{"formula": "monoclinic HfO2", "sg": "P21/c", "case": "Mg on Hf's site next to interstitial Li, charge -1, atom: O with 1 Li at 2.02 Å, 2 Hf at 2.03 to 2.11 Å and 1 Mg at 2.17 Å, 2.0 Å from the defect", "xc": "DFT-r2SCAN", "Bader charge of O (ground state) [e]": -1.36, "change in the Bader charge of O (from the perfect crystal) [e]": -0.07}